When As substituting for Se (next to 3 Fe, 1 Ru and 6 Zr) in Zr2RuFeSe2 (R3m) (25% As) is calculated with DFT-PBE, the a is 4.224 angstrom, the length of lattice vector c is 20.81 angstrom, the mean distance between the dopant and its 10 nearest neighbours is 2.798 angstrom and the relative variation of the volume per atom is 0.077 %.
We ran DFT-PBE on monoclinic RuWO5 (#6) and found that its volume is 13 Å³ per atom.
We ran r2SCAN+rVV10 on neutral interstitial H in rutile TiO2 (#136) (Ti-rich case, periodic cell with 24 atoms) (remark: doubtful: it includes the strain energy of another functional's geometry) and found that its ΔE_f is 0.4 eV.
When orthorhombic CoNiGe2(010) (#26) (11.9 Å thick) is calculated with DFT (LDA), the specific surface energy is 2.3 J/m^2.
When tetragonal IrCoCdSi(110) (#99) (6.0 Å thick) is calculated with optB88-vdW, the workfunction is 4.6 eV.
When orthorhombic BaSrTiMnO6 (#47) is calculated with DFT-PBEsol, the mean separation ⟨d⟩ between barium and its 12 closest neighbors is 2.766 angstrom.
When Ca on the La site in hexagonal LaRu3Si2 (#191) (1 out of 6) is calculated with PET-OMat-S (machine-learned potential) (remark: doubtful: this method may have relaxed the cell to another structure than the given one), the substitutional energy is 1.0 eV.
We ran DFT (LDA) on a (010) film of WMo (about 9 Å thick ({110} on the underlying cubic axes), with Ru for the outermost Mo) and found that its workfunction is 5.1 eV.
We ran DFT (LDA) on F on the O site (6-fold site) in tetragonal Sr2HfRuO6 (#87) (4.17% F-doped) and found that its largest local magnetic moment (spin contribution) is 0.925 μ_B.
When PbFCl-type YOCl(100) (3.9 Å thick) is calculated with DFT-PBEsol, the specific surface energy is 0.5 J/m^2.
When neutral antisite Ca on the Sb sublattice (site 1 of 3) in tetragonal Ca2AuAgSb4 (#115) (32 atoms per supercell, pure elements as reference) is calculated with DFT-r2SCAN, the ΔE_f is -0.8 eV.
When a nanosheet of monoclinic NbMoReS6 (#8) (1-layer) is calculated with DFT-PBE (remark: doubtful: it includes the strain energy of another functional's geometry), the formation enthalpy is -0.9 eV per atom.
When L12 PtAu3 is calculated with AM05 (remark: doubtful: it includes the strain energy of another functional's geometry), the mixing energy relative to Pt and Au in the Fm-3m structure is 39.11 meV atom⁻¹.
We ran DFT-PBE on Si substituting for P in zinc-blende BP (F-43m) (1 in 27) and found that its substitutional energy is 1.8 eV.
When Al on the Sn site in a sheet of TiSn2Se6 (1 out of 6) is calculated with DFT-r2SCAN, the workfunction is 6.1 eV.
We ran DFT-PBE on W on the Nb site in monoclinic TaNbO5 (#6) (1 out of 4) (remark: doubtful) and found that its substitutional energy is 2.3 eV.
When orthorhombic ordered Si6Sn0.5Ge0.5C5 (#38) is calculated with DFT-r2SCAN, the volume is 12 Å³ per atom.
We ran PBE+D3(BJ) on Zn substituting for Au in AuBr (P42/ncm) (1 in 16) (remark: doubtful) and found that its total magnetization of the cell is 1.002 μ_B.
When rocksalt RbCl(001) (9.8 Å thick) is calculated with r2SCAN+D3(BJ), the ionization energy is 6.3 eV.
When a (11-20) surface slab of InN (thickness ≈ 7 Å, Sc substituted for the outermost In) is calculated with DFT-PBEsol, the calculated electronic band gap is 1.3 eV.
We ran DFT (LDA) on CrB-type CaSi(100) (11.2 Å thick) and found that its DOS within ~0.2 eV of E_F is 0.554 states/eV per atom.
We ran rev-vdW-DF2 on a nanosheet of monoclinic BiSbSeTe2 (#11) (1-layer) and found that its electron affinity (EA) is 4.4 eV.
When Ag on the Zn site in hexagonal LiZn3 (#194) (5.56% Ag-doped) is calculated with DFT-r2SCAN (remark: doubtful: the k-mesh, or the interpolation on it, may be too coarse), the DOS within ~0.4 eV of E_F is 0.221 states/eV per atom.
When tetragonal YB4(100) (#127) (10.5 Å thick) is calculated with DFT-PBE, the DOS within ~0.2 eV of E_F is 0.226 states/eV per atom.
We ran DFT-PBE on neutral interstitial Cu in hexagonal HfC (#194) (C-rich case, periodic cell with 32 atoms) (remark: doubtful) and found that its ΔE_f is 1.9 eV.
We ran DFT-r2SCAN on neutral interstitial N in willemite-II Si3N4 (N-rich case, periodic cell with 56 atoms) (remark: doubtful: it includes the strain energy of another functional's geometry) and found that its ΔE_f is 4.9 eV.
When a (10-10) surface slab of AlAs (thickness ≈ 14 Å, Sb substituted for the outermost As) is calculated with DFT-HSE06, the electron affinity (EA) is 3.6 eV.
We ran DFT-PBE on HfTiS4 (Pc) and found that its wavenumber of the lowest-lying optical phonon at the Brillouin zone centre (negative if imaginary) is 73.73 cm⁻¹.
We ran DFT-PBE on Cd on the Al site (site 1 of 3) in rhombohedral Ag2Al5 (#166) (5% Cd-doped) (remark: doubtful) and found that its DOS within ~0.4 eV of E_F is 0.325 states/eV per atom.
When substitutional N in a sheet of C (12.5% N-doped, at an in-plane biaxial strain of +1.5%) is calculated with RPBE (remark: doubtful), the total magnetization of the cell is 0.151 μ_B and the largest local magnetic moment (spin contribution) is 0.050 μ_B.
When anti-K2NiF4-type Sr4Sb2O(100) (12.3 Å thick) is calculated with DFT-PBEsol, the average nearest-neighbour interatomic distance is 2.813 angstrom, the film thickness (nucleus to nucleus) is 10.37 angstrom and the minimum interatomic distance is 2.408 angstrom.
We ran DFT-PBEsol on rhombohedral CsLaS2 (#166) and found that its elastic stiffness c44 is 20.98 GPa, its Voigt-Reuss-Hill Poisson ratio ν_VRH is 0.272, its aggregate compressional wave velocity V_P is 3.956 km/s, its aggregate shear-wave velocity V_S is 2.215 km/s and its θ_D from the mean sound velocity is 232.4 K.